{"formula": "amorphous SiO2 with 4.1 OH/nm²", "case": "band of the bend of OH bonded to Si (the lower in wavenumber of 2 such; one mode per cell) at the reacting site after the step O-H* + O-SiMe2(NMe2)* → (O)2SiMe2* + HNMe2 (earlier: SiMe2(NMe2)2 binds at O-H and loses NMe2 as HNMe2), cell area 1.5 nm²", "xc": "r2SCAN+rVV10", "remark": "such values missed their lab check in r2SCAN+rVV10; one small patch, and a learned potential made the glass; the product may have lower forms", "ν̃_harm [1/cm]": 849}
{"formula": "RuAl (CsCl structure) Σ3 (112)[1-10] STGB containing Sn substituted for Ru", "case": "solute coverage 1.15 atoms/nm²", "xc": "RPBE", "remark": "not checked against measurements", "minimum E_seg with respect to an equivalent bulk RuAl site (negative if bound) [eV]": -0.62}